According to WC, rhombohedral Y₄PdCu₂Zn intermetallic (space group R-3m) has a DOS within ~0.2 eV of EF of 0.622 states/eV per atom.
According to PBEsol, hexagonal Pd₂Si (+2% (10-10) biaxial strain, out-of-plane dimension fixed) has a DOS within ~0.2 eV of EF of 0.217 states/eV per atom, a strain energy of 13.79 meV per atom and a mean in-plane stress σ∥ (positive = tensile) of 7.434 GPa.
According to LDA, hexagonal BaSn intermetallic (space group P6₃/mmc) (remark: doubtful) has a DOS within ~0.2 eV of EF of 1.059 states/eV per atom and a mean Fermi speed of 3.777 10⁵ m/s.
At the r2SCAN level, D019 Ti3Sn (space group P63/mmc) shows a DOS within ~0.2 eV of EF of 1.007 states/eV per atom.
According to rev-vdW-DF2, monoclinic hafnium zirconium titanium telluride (HfZrTiTe₆) (space group Cm) (uniaxial strain ε = +1% along [010]) has a DOS within ~0.2 eV of EF of 0.372 states/eV per atom, a strain energy of 0.553 meV per atom and an applied uniaxial stress (σ > 0 for tension) of 0.657 GPa.
According to OFR2, monoclinic calcium oxide (CaO₄) (space group C2/c) has a DOS within ~0.2 eV of EF of 0.845 states/eV per atom.
At the PBEsol level, trigonal ruthenium bismuth oxide (Ru₂BiO₆) (space group P-31m) (biaxial ε∥ = +3%, (0001) plane) (remark: doubtful: the average over energy may be far from the value at the Fermi level itself, and can even change the other way) shows a DOS within ~0.2 eV of EF of 0.733 states/eV per atom.
At the r2SCAN level, orthorhombic RuNi₂Cu₂ intermetallic (space group Imm2) shows a DOS within ~0.2 eV of EF of 1.091 states/eV per atom.
At the mBEEF level, Mo2Cu3Ni3 (space group P-6m2) (+2.4% shear strain between [0001] and [11-20]) shows a DOS within ~0.2 eV of EF of 1.235 states/eV per atom.
According to PBEsol, rhombohedral magnesium copper phosphide (MgCu₄P₂) (space group R-3m) has a DOS within ~0.2 eV of EF of 0.156 states/eV per atom.
According to r2SCAN-L, Zn2AlO4 (space group I4/mmm) has a DOS within ~0.2 eV of EF of 0.744 states/eV per atom.
According to optB88-vdW, PtPdNi2SiGe3 (space group Pm) (-2.4% uniaxial strain along [001]) has a DOS within ~0.2 eV of EF of 0.332 states/eV per atom, a strain energy of 2.952 meV per atom and an applied uniaxial stress (σ > 0 for tension) of -2.723 GPa.
At the WC level, tetragonal CoNi₂Al₃ intermetallic (space group P4/mmm) shows a DOS within ~0.2 eV of EF of 0.484 states/eV per atom.
At the N12 level, cubic Li₂RhGa intermetallic (space group F-43m) (biaxial ε∥ = +2.4%, (001) plane) shows a DOS within ~0.2 eV of EF of 0.342 states/eV per atom, a mean Fermi speed of 7.465 10⁵ m/s and a mean in-plane stress σ∥ (positive = tensile) of 2.418 GPa.
According to SCAN, trigonal Ca₂Au₂AsSb (space group P3m1) (+3% (0001) biaxial strain, out-of-plane dimension fixed) has a DOS within ~0.2 eV of EF of 0.085 states/eV per atom.
According to rev-vdW-DF2, trigonal Re₂VS₄Se₂ (space group P3m1) has a DOS within ~0.2 eV of EF of 0.765 states/eV per atom, a spin polarization P close to the Fermi level of -5.89 % and a maximum local spin moment of 0.769 Bohr magnetons.